At the r2SCAN level, Ti4ZnSnC2 in P-6m2 shows a colour CIELAB (L*) of 74, a colour CIELAB (a*) of 3, a colour CIELAB (b*) of 4 and a colour CIELAB (C*) of 5. At the r2SCAN level, BaPtAuAl5 in #44 shows a colour CIELAB (L*) of 77, a colour CIELAB (a*) of 1, a colour CIELAB (b*) of -5 and a colour CIELAB (C*) of 5. At the r2SCAN+rVV10 level, AgIrTe4 in P2/m shows a colour CIELAB (L*) of 76, a colour CIELAB (a*) of 1, a colour CIELAB (b*) of 3 and a colour CIELAB (C*) of 3. At the r2SCAN level, Mg3PdAl3Sn2 in #189 shows a colour CIELAB (L*) of 83, a colour CIELAB (a*) of 4, a colour CIELAB (b*) of -1 and a colour CIELAB (C*) of 5. According to r2SCAN, FePd4Au3 in #123 has a colour CIELAB (L*) of 82, a colour CIELAB (a*) of 3, a colour CIELAB (b*) of 5 and a colour CIELAB (C*) of 6. According to r2SCAN, MgZn2Al3 in #71 has a colour CIELAB (L*) of 90, a colour CIELAB (a*) of -1, a colour CIELAB (b*) of -4 and a colour CIELAB (C*) of 4. According to r2SCAN, ScPt3In2 in #65 has a colour CIELAB (L*) of 80, a colour CIELAB (a*) of -1, a colour CIELAB (b*) of 5 and a colour CIELAB (C*) of 5. At the r2SCAN level, Rh5Ge3 in #55 shows a colour CIELAB (L*) of 80, a colour CIELAB (a*) of 0.00, a colour CIELAB (b*) of 3 and a colour CIELAB (C*) of 3. According to r2SCAN, Ca5Pd2In in #140 has a colour CIELAB (L*) of 82, a colour CIELAB (a*) of 3, a colour CIELAB (b*) of 3 and a colour CIELAB (C*) of 4. According to r2SCAN, MnFeAs in #189 has a colour CIELAB (L*) of 75, a colour CIELAB (a*) of -1, a colour CIELAB (b*) of 5 and a colour CIELAB (C*) of 5. At the r2SCAN level, La2Pd4Al5 in #69 shows a colour CIELAB (L*) of 76, a colour CIELAB (a*) of 0.00, a colour CIELAB (b*) of 5 and a colour CIELAB (C*) of 5. According to r2SCAN, MgMnB4 in #191 has a colour CIELAB (L*) of 70, a colour CIELAB (a*) of -4, a colour CIELAB (b*) of -5 and a colour CIELAB (C*) of 6. According to r2SCAN, Y2Pd3ZnGe4 in P-4m2 has a colour CIELAB (L*) of 75, a colour CIELAB (a*) of 0.00, a colour CIELAB (b*) of 1 and a colour CIELAB (C*) of 1. At the r2SCAN level, Ca4GaAl3 in Pmm2 shows a colour CIELAB (L*) of 80, a colour CIELAB (a*) of 2, a colour CIELAB (b*) of 3 and a colour CIELAB (C*) of 4. According to r2SCAN+rVV10, AgInBi2 in #123 has a colour CIELAB (L*) of 87, a colour CIELAB (a*) of 0.00, a colour CIELAB (b*) of -2 and a colour CIELAB (C*) of 2. At the r2SCAN level, Ag5Al3 in Fmm2 shows a colour CIELAB (L*) of 89, a colour CIELAB (a*) of 0.00, a colour CIELAB (b*) of 3 and a colour CIELAB (C*) of 3.